DFT results

| Crystal | Symmetry | Method | Volume per atom [A^3/atom] |
|---|---|---|---|
| Sc4FeSeS2 | P2/m | vdW-DF2 | 20.2 |